First-principles data

| Formula | Symmetry | System | Theory | Remark | Result | experiment |
|---|---|---|---|---|---|---|
| wolframite-type scandium tantalate | P2/c, #13 | - | r²SCAN | - | mean interatomic distance between scandium and its 6 nearest neighbouring atoms 2.123 Å | - |
| YAuTe$_2$ | R$\bar{3}$m, #166 | - | PET-OMat-S (machine-learned potential) | - | C$_{44}$ 2.24 GPa; ν$_{VRH}$ 0.411 | - |
| Fr$_6$H$_2$Br$_3$Cl | Cm, #8 | - | HSE | - | calculated energy band gap 3.49 eV | - |
| TiNbVBi | I4/mmm, #139 | -0.5% isotropic strain within the (100) plane | r²SCAN | without LO-TO splitting | highest phonon wavenumber at q = 0 (without LO–TO splitting) 258 cm-1 | - |
| ZrNi4Zn | F-43m | - | DFT-LDA | - | formation energy per atom -0.46 eV/atom | - |
| Lu$_3$O$_4$Br | P4/mmm, #123 | - | DD-r²SCANH | - | calculated energy band gap 3.39 eV | - |
| ordered Hg$_{0.5}$Zn$_{0.5}$Te$_{0.25}$S$_{0.75}$ | Cm, #8 | - | SevenNet-0 (machine-learned potential) | - | atomic volume 25.6 Å^3/atom | - |
| MgCdHgTe$_3$ | P$\bar{4}$m2, #115 | - | DFT-LDA | - | calculated E$_g$^dir 0.572 eV | - |
| TiNiSi$_2$ | Pmn2$_1$, #31 | - | r²SCAN | - | atomic volume 12.8 Å^3/atom | - |
| SnCl$_3$ | C2/m, #12 | P = 6 GPa | rVV10 | doubtful: the cells may differ in a second way, such as a distortion that only some of them made, so their differences needn't come from the stated change | calculated energy band gap 1.30 eV | - |
| NbRuSi | P$\bar{6}$m2, #187 | at the lattice parameters of NbRuGe | HSE | without LO-TO splitting | highest phonon wavenumber at q = 0 (without LO–TO splitting) 328 cm-1 | - |
| ordered Sr$_{0.75}$Ca$_{0.25}$RhSn | I4mm, #107 | - | r²SCAN+D3(BJ)-ATM | - | formation energy per atom -0.70 eV/atom | - |
| ordered Ga$_{0.5}$Al$_{0.5}$As$_{0.25}$Sb$_{0.75}$ | Cm, #8 | - | PET-OMat-S (machine-learned potential) | - | K$_0$ 50 GPa | - |
| TaZrWMo | F$\bar{4}$3m, #216 | - | GGA-PBEsol | - | formation energy per atom 0.01 eV/atom | - |
| rutile tin dioxide | P4$_2$/mnm, #136 | P = 5 GPa | PET-OMat-S (machine-learned potential) | - | lattice thermal conductivity (κ$_{xx}$ + κ$_{yy}$ + κ$_{zz}$)/3 at room temperature 37.93 W/m·K; in-plane (⊥ c) lattice thermal conductivity at room temperature 32.00 W/m·K; c-axis lattice thermal conductivity at room temperature 49.79 W/m·K; directionally averaged lattice thermal conductivity at room temperature without isotope scattering 39.98 W/m·K | SnO2 (P42/mnm) at ambient pressure: thermal conductivity 30.4 W/(m K) (328 K); SnO2 (rutile, P42/mnm) at ambient pressure: thermal conductivity 55 W/(m K) (in the basal plane); SnO2 (tetragonal, P42/mnm) at ambient pressure: thermal conductivity 51.4 W/(m K) (single crystal, along c, 298 K, laser flash) |
| two-layer pseudowollastonite (CaSiO3) | C2/c | -1% biaxial strain in the (001) plane | optB86b-vdW | - | calculated energy band gap 4.86 eV | - |